| compound | symmetry | case | method | calculated minimum direct band gap [eV] |
|---|---|---|---|---|
| LaCuO2 | P63/mmc | -0.5% isotropic strain within the (0001) plane | PBEsol | 2.449 |
| Sn3ZnO4 | Amm2 | - | mBJ | 2.774 |
| ordered Mg0.75Cd0.25O | Pmm2 | - | PBEsol | 2.088 |
| MgZn2Te3 | Cmc21 | - | HISS+SOC | 2.577 |
| SnPb3SeTe3 | R3m | - | PBEsol | 0.325 |
| TiPtSi | F-43m | +1% biaxial strain in the (110) plane | HSE06 | 2.537 |
| Li2Tl2STe3 | C2 | +1% biaxial strain in the (001) plane, other dimensions held | evGW@r2SCAN | 1.641 |
| NaSrTlCl6 | P312 | - | PBEsol | 2.181 |